HSE06 run on substitutional F at the O site in an amorphous Al₂O₃ stack between TaN(001) electrodes with 4.8 extra O/nm², interface 1, a-Al₂O₃ side, 8.9 Å from the electrode's surface plane, site bonded to 3 Al, 8.0×10¹³ /cm² (remark: one site in one model) finished: charge state of the defect when the electrode sets the Fermi level = 1 e, Bader charge transfer from defect to electrode, in electrons gained by the electrode = 0.45, distance from the F atom to its nearest bonded neighbour, Al = 1.81 Å, atoms-in-molecules (AIM) net charge on the fluorine atom = -0.94 e
LAK run on V_O in an W(110)/a-SiO₂/W(110) stack with 1.8 extra O atoms per nm², interface 1, a-SiO₂ side, 7.5 Å from the electrode's surface plane, site bonded to 2 Si, 8.8×10¹³ /cm² (remark: one site in one model) finished: charge state of the defect when the electrode sets the Fermi level = 0.00 e, Bader charge transfer from defect to electrode, in electrons gained by the electrode = 0.14
HSE06 run on Mo on Al's site in a stack of amorphous Al2O3 between Mo(110) electrodes with 6.2 more O per nm², 9.5 Å from the electrode's outer plane at interface 2, in the amorphous Al2O3, at a site bonded to 4 O, 8.9×10¹³ per cm² (remark: one site in one model) finished: charge state of the defect when the electrode sets the Fermi level = 0.00 e, Bader charge transfer from defect to electrode, in electrons gained by the electrode = 0.02, distance from the Mo atom to its nearest bonded neighbour, O = 1.91 Å, atoms-in-molecules (AIM) net charge on the molybdenum atom = 1.85 e
HSE06 run on O-site F in an o-phase Hf₀.₅Zr₀.₅O₂ capacitor with W(001) top and bottom electrodes, 9.0 Å from the surface atomic plane of the electrode at interface 2, on an orthorhombic Hf₀.₅Zr₀.₅O₂ site coordinated to 1 Hf and 2 Zr, areal concentration 7.5×10¹³ cm⁻² (remark: one site in one model) finished: charge state of the defect when the electrode sets the Fermi level = 1 e, Bader charge transfer from defect to electrode, in electrons gained by the electrode = 0.24, distance from the F atom to its nearest bonded neighbour, Zr = 2.17 Å, atoms-in-molecules (AIM) net charge on the fluorine atom = -0.82 e
LAK run on O vacancy in a TiN(001)/monoclinic ZrO₂(010)/TiN(001) stack, 6.5 angstrom from the electrode's outer atomic plane at interface no. 2, inside monoclinic ZrO₂, bonding partners 3 Zr, 9.2×10¹³ per square centimetre (remark: one site in one model) finished: charge state of the defect when the electrode sets the Fermi level = 0.00 e, Bader charge transfer from defect to electrode, in electrons gained by the electrode = -0.01
r²SCAN run on V_O defect in a stack of m-HfO₂(010) sandwiched between TiN(001) electrodes, with added O at an areal density of 7.5 nm⁻², 6.7 angstrom from the electrode's outer atomic plane at interface no. 2, inside monoclinic HfO₂, bonding partners 3 Hf, 9.4×10¹³ per square centimetre (remark: one site in one model) finished: charge state of the defect when the electrode sets the Fermi level = 2 e, Bader charge transfer from defect to electrode, in electrons gained by the electrode = 0.72, shortest Hf···Hf distance across the vacancy site = 3.67 Å
HSE06 run on substitutional N at the O site in an amorphous SiO₂ stack between TiN(001) electrodes with 1.7 extra O/nm², interface 1, a-SiO₂ side, 9.7 Å from the electrode's surface plane, site bonded to 2 Si, 8.6×10¹³ /cm² (remark: one site in one model) finished: charge state of the defect when the electrode sets the Fermi level = -1 e, Bader charge transfer from defect to electrode, in electrons gained by the electrode = -0.50, distance from the N atom to its nearest bonded neighbour, Si = 1.62 Å, atoms-in-molecules (AIM) net charge on the nitrogen atom = -2.31 e
r²SCAN run on oxygen vacancy in an Mo(110)/m-HfO₂(010)/Mo(110) electrode stack, 8.7 angstrom from the electrode's outer atomic plane at interface no. 1, inside monoclinic HfO₂, bonding partners 3 Hf, 9.4×10¹³ per square centimetre (remark: one site in one model) finished: charge state of the defect when the electrode sets the Fermi level = 0.00 e, Bader charge transfer from defect to electrode, in electrons gained by the electrode = 0.01, shortest Hf···Hf distance across the vacancy site = 3.28 Å
HSE06 run on O_i in the W(110)-electrode/amorphous Al₂O₃/W(110)-electrode stack with 6.2 nm⁻² of excess O, 8.6 Å off the electrode's outermost plane at interface 1, located in a-Al₂O₃, 8.8×10¹³ per cm² (remark: one site in one model) finished: charge state of the defect when the electrode sets the Fermi level = -2 e, Bader charge transfer from defect to electrode, in electrons gained by the electrode = -0.95, distance from the O atom to its nearest bonded neighbour, Al = 1.77 Å, atoms-in-molecules (AIM) net charge on the oxygen atom = -1.70 e
LAK run on F on O's site in a stack of amorphous Ta2O5 between TiN(001) electrodes with 5.2 more O per nm², 10.6 Å from the electrode's outer plane at interface 1, in the amorphous Ta2O5, at a site bonded to 2 Ta, 8.6×10¹³ per cm² (remark: one site in one model) finished: charge state of the defect when the electrode sets the Fermi level = 1 e, Bader charge transfer from defect to electrode, in electrons gained by the electrode = 0.29, atoms-in-molecules (AIM) net charge on the fluorine atom = -0.77 e
HSE06 run on La on Hf's site in a stack of amorphous HfO2 between Pt(111) electrodes, 8.9 Å from the electrode's outer plane at interface 2, in the amorphous HfO2, at a site bonded to 7 O, 9.9×10¹³ per cm² (remark: one site in one model; the charge is unsure; run without spin) finished: charge state of the defect when the electrode sets the Fermi level = -1 e
r²SCAN run on vacancy on an O site in a stack of (010)-oriented monoclinic HfO₂ between W(110) electrodes, enriched by 5.6 O atoms per square nanometre, 9.1 angstrom from the electrode's outer atomic plane at interface no. 2, inside monoclinic HfO₂, bonding partners 3 Hf, 9.4×10¹³ per square centimetre (remark: one site in one model; another charge is nearly as low) finished: charge state of the defect when the electrode sets the Fermi level = 1 e, Bader charge transfer from defect to electrode, in electrons gained by the electrode = 0.40, shortest Hf···Hf distance across the vacancy site = 3.45 Å